First-principles data

r2SCAN run on amorphous In-Ga-Zn oxide (In:Ga:Zn = 10:1:1), In atom (bonded to 5 O; 3.95 Å from the defect) at an O vacancy (charge 0; the missing O was bonded to 2 In and 1 Ga; nearest metals In at 1.7 Å, Ga at 1.8 Å, In at 2.6 Å, Zn at 3.7 Å and Ga at 3.8 Å) (remark: not checked against measurements; a learned potential made the glass; with the core hole its sign may differ) finished: initial-state In 1s binding energy relative to the average for indium in the defect-free film = 0.09 eV, ΔEB(In 1s, initial state) with respect to the same site in the defect-free cell = 0.09 eV
r²SCAN+rVV10 run on 4-atom Al nanocluster on a single-layer 1T-SnS₂ nanosheet, lowest-energy isomer identified, without surface reaction (remark: this method missed its lab check; the intact adatom is only metastable; rests on an intact structure that is metastable against reacting with the surface; the flat form isn't level) finished: average adatom–adatom binding energy per atom of the cluster, isolated-adatom reference (positive = attractive) = 0.62 eV, energy required to detach a single atom from the cluster onto the bare surface as an isolated adatom = 1.45 eV
r2SCAN run on Ni₃Si (trinickel silicide) in Pm3̄m, No. 221, ordered fcc (L1_2), tensile axis ∥ [110], σij = 0 except for the axial component (remark: past the first instability in r2SCAN) finished: transverse strain perpendicular to the loading direction and to [001] at 5% tensile strain = -0.3 %, transverse strain perpendicular to the loading direction and to [001] at 7.5% tensile strain = -0.5 %, transverse strain perpendicular to the loading direction and to [001] at 8.1% tensile strain = -0.5 %, transverse strain perpendicular to the loading direction and to [001] at 8.8% tensile strain = -0.5 %, transverse strain perpendicular to the loading direction and to [001] at 9.3% tensile strain = -0.6 %, transverse strain perpendicular to the loading direction and to [001] at 10% tensile strain = -0.5 %
rev-vdW-DF2 run on bare ruthenium (0001) substrate, band of the antisymmetric Pt-C stretch of CH3 bonded to Pt (2 modes per cell) at the reacting site after the step Pt(MeCp)Me3 → C9H15Pt* + H* (Pt(MeCp)Me3 dissociates at a C-H bond of the ring's methyl), 1.0 nm² surface cell (remark: not checked against measurements; the product may have lower forms) finished: infrared intensity per cell for polarization perpendicular to the surface = 2.9 km/mol
HSE06 run on Ga vacancy near the pseudomorphic Al₀.₂₅Ga₀.₇₅N/GaN(0001) interface, 1.0 Å into GaN from interface 1, Ga-face GaN (0001) / Al₀.₂₅Ga₀.₇₅N, 4-fold N coordination (remark: one site in one model) finished: total spin moment in charge state -1 = 2 μB, shortest N-N distance across the vacancy in charge state -1 = 3.45 Å, largest atomic Hirshfeld spin population, on N, charge state -1 = 0.74 μB
harmonic transition-state theory on RPBE//rev-vdW-DF2 run on surface step Ni(CH₂CHCH₂)₂(ads) → Ni(CH₂CHCH₂)(ads) + CH₂CHCH₂(ads) on Al/Ni-terminated NiAl(110) with a preadsorbed CH₃ coverage of 6.4 nm⁻², supercell area of 0.94 nm² (remark: the barrier may be far too high, as the path may not begin at the reactant's lowest pose; the layer rearranges into a higher form than its reference, and a lower one may exist; may be too fast, as any rise to the separated fragments isn't counted; the reactant is unbound in this method, so this means little) finished: log₁₀ of the forward rate constant kf (s⁻¹) at 200 °C = -13.5, log₁₀ of the forward rate constant kf (s⁻¹) at 300 °C = -9.1, log₁₀ of the forward rate constant kf (s⁻¹) at 400 °C = -6.0
harmonic transition-state theory on optB88-vdW//rev-vdW-DF2 run on reaction Ir(C2H4)2(Cp)* → Ir(C2H4)2* + (Cp)* on Ir(211) precovered with 7.7 O per nm², supercell area of 1.82 nm² (remark: the same calculation in rev-vdW-DF2 missed its lab check on clean surfaces' barriers; the barrier may be too high, as the path starts above the reactants' lowest state; a lower path may have been missed; DFT didn't follow the whole path; may be too fast, as any rise to the separated fragments isn't counted) finished: log₁₀ of the forward rate constant kf (s⁻¹) at 200 °C = -1.3, log₁₀ of the forward rate constant kf (s⁻¹) at 300 °C = 1.0, log₁₀ of the forward rate constant kf (s⁻¹) at 400 °C = 2.7
DD-r²SCAN + one-dimensional multiphonon theory with HSE06 coupling run on C (carbon) in Fd3̄m, No. 227, As–vacancy complex (As_C–V_C), μ_tot(q = 0) = 1 μB, μ_tot(q = -1) = 0 μB (remark: from an extrapolated curve; other routes probably dominate; such values missed their lab check badly, and real capture can be far faster) finished: direct NMP hole capture cross section, 300 K, charge state -1 = 1.7e-23 cm²
r²SCAN with HSE06 band edges run on luzonite Ga3AlAs4 in P-43m, Mn on Ga's site, an ordered alloy, in the growth that favours it most, with chemical potentials relative to the elements of -1.03 eV for Mn and -0.9 eV for Ga (remark: not converged with the cell's size; not checked against measurements) finished: formation energy (charge 0, Fermi level at VBM) = 1.22 eV
RPBE//r²SCAN+rVV10 run on adsorbate-free TiN(100), reaction AlCl3 → AlCl2* + Cl* (dissociative adsorption), 1.16 nm² supercell (remark: r2SCAN+rVV10 missed its lab check on barriers) finished: apparent barrier referenced to separated reactants = -0.14 eV, reverse activation energy = 0.48 eV
DD-r²SCAN run on β-Si3N4 in P63/m, Tc on Si's site, net spin 2 μB at charge -3 and 3 μB at charge -4, in a metastable form at charge -3 (remark: one charge is never the lowest (negative U); an unsure charge correction; such values missed their lab check) finished: vertical emission energy for radiative electron capture at charge state -3 = 1.58 eV, vertical excitation energy from the defect level to the CBM, initial charge state -4 = 4.25 eV, vertical luminescence energy for valence-band hole capture, initial defect charge -4 = 2.70 eV, vertical photoionisation energy for hole release from charge state -3 = 5.37 eV
r2SCAN run on (011) twin boundary of MnP-structure NiSi doped with N on an interstitial site, areal solute density 1/0.66 nm⁻² (remark: not checked against measurements) finished: change in Griffith work of interfacial separation per solute atom (Rice-Wang, negative if embrittling), solute at the energetically preferred site on either fracture surface = -1.45 eV, change in work of separation per area, solute in the most favourable surface site on either side of the fracture = -0.35 J m⁻²